crystal  space group  system  method  remark  result  expt.
(11-20)-oriented ZnPbSSe surface  P3m1  7.9 Å film  MS2  doubtful: it includes the strain energy of another functional's geometry  E_surf 0.15 J m⁻²  -
ZnCdCl₄  C2/m  2D form, 1 layer  r²SCAN  -  IP 8.23 eV  -
(11-20)-oriented Al₂PAs surface  R3m  11.8 Å film  PET-OMat-S+D3(BJ) (machine-learned potential)  -  E_surf 1.04 J m⁻²  -
(110)-oriented rocksalt aluminum nitride surface  -  21.5 Å film  PET-MAD-S 1.6 (machine-learned potential)  -  E_surf 3.41 J m⁻²  -
GaAl2Sb3  P3m1  Si substituting for Ga (site 1 of 2), 1 in 6  r²SCAN  -  cell parameter a 4.355 Å; c-axis length 21.46 Å; avg. dopant–NN distance (4 neighbors) 2.654 Å; change in average atomic volume 0.166 %  -
HfOs2  P63/mmc  Zr substituting for Hf, 1 in 12  GGA-PBE  -  energy of substitution -0.02 eV  -
FeBi₂LaO₆  R3  neutral antisite iron on the bismuth sublattice (site 1 of 2), 30-atom cell, from the pure elements  WC  doubtful: it includes the strain energy of another functional's geometry  E_f 0.85 eV  -
(100)-oriented Al₅Co₂ surface  C2/m  8.4 Å film  GGA-PBE  -  E_surf 1.56 J m⁻²  -
Sc₃In₅BAl₃N₁₂  P31m  -  PET-OMat-S (machine-learned potential)  -  elastic tensor component C44 47.03 GPa; max. Γ phonon freq. (computed cell) 745.9 cm-1; νH 0.317; aggregate compressional wave velocity VP 6.696 km s⁻¹; transverse acoustic velocity vT in polycrystalline form 3.465 km s⁻¹; ΘD (elastic) 488.3 K  -
TiZrSi₂  Pmn2₁  -  DFT-LDA  -  DOS within ~0.2 eV of EF 0.315 states/eV per atom  -
zinc selenide  -  slab model of the (110) surface, about 8 Å thick  GGA-PBEsol  -  IP 5.69 eV  -
wurtzite AlP  P63mc  -  PET-OMat-S (machine-learned potential)  -  formation energy -0.63 eV/atom  AlP (F-43m): formation enthalpy -166.5 kJ/mol (single crystal, 298 K)